Simulation summary

Q: What does spin-polarized r²SCAN+rVV10 on geometries relaxed without spin give for a VN(001)/P4mm-BaTiO3(001)/VN(001) capacitor under short-circuit boundary conditions (17 cation planes thick, ending in TiO2, rock-salt VN strained to fit the film, abrupt single-domain model) (remark: the same calculation in r2SCAN+rVV10 missed its lab check; carriers spilled into the film in r2SCAN+rVV10, so barriers and fields reflect a pinned band edge, not the interface; includes any change in the interface's bonding)?
A: The ΔΦ_B for electrons (P away from electrode − P toward electrode) is 0.11 eV.

Q: What does PBEsol with a finer k-mesh on r²SCAN+rVV10 geometries give for a wurtzite ZnO(0001) thin-film capacitor with its top and bottom Pt(111) electrodes shorted together (t_FE = 8 cation layers, Pt (FCC) strained to match the FE, single domain, abrupt metal/FE interfaces) (remark: the same calculation in r2SCAN+rVV10 missed its lab check; carriers spilled into the film in r2SCAN+rVV10, so barriers and fields reflect a pinned band edge, not the interface; includes any change in the interface's bonding)?
A: The ΔΦ_B for electrons (P away from electrode − P toward electrode) is -0.58 eV.

Task: estimate the PBEsol on r²SCAN+rVV10 geometries result for a polar Pca2_1 Hf0.5Zr0.5O2(001) slab between the Ta faces of two TaC(111) electrodes shorted together (cation-ordered monodomain film of 8 cation layers, rocksalt TaC electrodes strained to the film lattice, sharp interfaces, P relative to cubic fluorite) (remark: the same calculation in r2SCAN+rVV10 missed its lab check; includes any change in the interface's bonding).
Answer: ΔΦ_B for electrons (P away from electrode − P toward electrode) -0.53 eV

Q: What does RPBE on r²SCAN+rVV10 geometries give for a shorted capacitor of polar (Pca21) Hf0.5Zr0.5O2 (001) on Ti-ended TiN(111) and under W(110) (8 cation planes thick, ordered alloy, rock-salt TiN and bcc W strained to fit the film, abrupt single-domain model, polarization counted from cubic fluorite, at the bottom electrode) (remark: the same calculation in r2SCAN+rVV10 missed its lab check; includes any change in the interface's bonding)?
A: The ΔΦ_B for electrons (P away from electrode − P toward electrode) is 0.57 eV.

Q: What does LDA on r²SCAN+rVV10 geometries give for a shorted capacitor of polar (Pca21) ZrO2 (001) between W-ended WN(0001) electrodes (8 cation planes thick, NiAs-type WN strained to fit the film, abrupt single-domain model, polarization counted from cubic fluorite) (remark: the same calculation in r2SCAN+rVV10 missed its lab check; the electrode is strained by up to 6.8%; includes any change in the interface's bonding)?
A: The ΔΦ_B for electrons (P away from electrode − P toward electrode) is 0.03 eV.

Q: What does PBEsol on r²SCAN+rVV10 geometries give for a capacitor at V = 0 (film: wurtzite Al0.67Sc0.33N (0001), both electrodes: IrAl (001) with Al termination) (8 cation layers thick, ordered alloy with zigzag minority-cation chains, CsCl-type IrAl strained to match the film, abrupt interfaces, single domain) (remark: the same calculation in r2SCAN+rVV10 missed its lab check; the electrode is strained by up to 5.7%; a band edge may be pinned at the Fermi level; includes any change in the interface's bonding)?
A: The ΔΦ_B for electrons (P away from electrode − P toward electrode) is -1.11 eV.

Q: What does TASK on r²SCAN+rVV10 geometries give for a polar Pca2_1 ZrO2(001) slab between the B faces of two ZrB2(0001) electrodes shorted together (8-cation-layer monodomain film, abrupt interfaces, AlB2-type ZrB2 electrodes strained to match, cubic fluorite as the polarization reference) (remark: the same calculation in r2SCAN+rVV10 missed its lab check; includes any change in the interface's bonding)?
A: The ΔΦ_B for electrons (P away from electrode − P toward electrode) is -0.18 eV.

Q: What does PBEsol on r²SCAN+rVV10 geometries give for a shorted capacitor of polar (Pca21) Hf0.5Zr0.5O2 (001) between Au(111) electrodes (8 cation planes thick, ordered alloy, fcc Au strained to fit the film, abrupt single-domain model, polarization counted from cubic fluorite) (remark: the same calculation in r2SCAN+rVV10 missed its lab check; an electrode reconstructed; includes any change in the interface's bonding)?
A: The ΔΦ_B for electrons (P away from electrode − P toward electrode) is 0.05 eV.

Q: What does RPBE on r²SCAN+rVV10 geometries give for (0001)-oriented wurtzite Al0.67Sc0.33N between short-circuited (001)-oriented TiN electrodes (film thickness 8 cation planes, less abundant cation ordered in zigzag chains, rock-salt-structured TiN strained in-plane to match the film, atomically sharp interfaces, single-domain state) (remark: the same calculation in r2SCAN+rVV10 missed its lab check; the electrode is strained by up to 5.6%; a band edge is near the Fermi level in r2SCAN+rVV10, so carriers may spill into the film; includes any change in the interface's bonding)?
A: The ΔΦ_B for electrons (P away from electrode − P toward electrode) is 0.97 eV.

Q: What does PBEsol with a finer k-mesh on r²SCAN+rVV10 geometries give for a capacitor at V = 0 (film: wurtzite Al0.67Sc0.33N (0001), both electrodes: ZrN (111) with Zr termination) (film thickness 8 cation planes, less abundant cation ordered in zigzag chains, rock-salt-structured ZrN strained in-plane to match the film, atomically sharp interfaces, single-domain state) (remark: the same calculation in r2SCAN+rVV10 missed its lab check; a band edge may be pinned at the Fermi level; includes any change in the interface's bonding)?
A: The ΔΦ_B for electrons (P away from electrode − P toward electrode) is 0.38 eV.

Task: estimate the PBEsol with a finer k-mesh on r²SCAN+rVV10 geometries result for a short-circuited Cu(001)/PbTiO3(001)/Cu(001) capacitor with a tetragonal P4mm film (17 cation planes thick, ending in PbO, fcc Cu strained to fit the film, abrupt single-domain model) (remark: the same calculation in r2SCAN+rVV10 missed its lab check; the electrode is strained by up to 8.7%; a band edge is near the Fermi level in r2SCAN+rVV10, so carriers may spill into the film; includes any change in the interface's bonding).
Answer: ΔΦ_B for electrons (P away from electrode − P toward electrode) 1.08 eV

Task: estimate the RPBE on r²SCAN+rVV10 geometries result for a TiC(001)/P4mm-KNbO3(001)/TiC(001) capacitor under short-circuit boundary conditions (17 cation planes thick, ending in KO, rock-salt TiC strained to fit the film, abrupt single-domain model) (remark: the same calculation in r2SCAN+rVV10 missed its lab check; the electrode is strained by up to 8.1%; sensitive to the k-mesh; carriers spilled into the film in r2SCAN+rVV10, so barriers and fields reflect a pinned band edge, not the interface; includes any change in the interface's bonding).
Answer: ΔΦ_B for electrons (P away from electrode − P toward electrode) 0.68 eV